r2SCAN predicts that a (11-21)-oriented CrSi2-type niobium digermanide surface (remark: on (11−21), with the saddle 0.10 eV below the gas) has an activation barrier Ea for dissociative adsorption of H2O(g) calculated with the r2SCAN functional of 0.00 eV.

r2SCAN gives Sc7MoB24O48 (No. 1) (remark: the magnetic order is undecided) a magnetization M of 0.04 μ_B/atom.

r2SCAN gives a (114)-oriented NaTaN2 surface (No. 122) (remark: may be polar) a surface energy of 1.95 J/m^2.

r²SCAN+U predicts that Ba2NpMoO6 (No. 87) has a calculated minimum direct band gap of 1.06 eV and a calculated E_gap with SO coupling of 0.86 eV.

PBEsol gives the (110) surface of Zr2As3Se (P4mm) a surface energy of 0.92 J/m^2.

rev-vdW-DF2 gives ZnSbI (Cmcm) a theoretical density of 5.07 g/cc and an E_compound − E_competing phases of 6 meV per atom.

r²SCAN+rVV10 gives tetragonal cerium dicarbide (No. 139) a K0 of 85 GPa.

r2SCAN gives ErPt2Cu (P4/mmm) a volume per atom of 16.3 A^3/atom.